At the hybrid DFT (HSE06) level, NbZn2Ga (space group P4/mmm, No. 123) (-1.5% strain applied along the [100] axis) shows a volume of 15 Å3/atom. According to optB88-vdW, ZnInAsSe (space group R3m, No. 160) has a volume of 27 Å3/atom. At the GFN1-xTB (tight binding) level, SnSi2 (space group P2/m, No. 10) shows a volume of 25 Å3/atom. According to DFT (r2SCAN), InAlSe2 (space group C2/m, No. 12) has a volume of 29 Å3/atom.